crystal	symmetry	case	functional	result
orthorhombic Cs2(NO2)(NO3)	No. 46	-	HSE06	calculated band gap 4.19 eV
6H-perovskite NaBa3Ir2O9	-	V_O (q = 0)	r2SCAN	change of the net moment by a vacancy 0.00 μB
tetragonal Li4TaO5 (110) surface	No. 87	-	r2SCAN	work function 6.16 eV
Pd3Bi	Pmma	-	r2SCAN+rVV10	volume 17.0 Å³/atom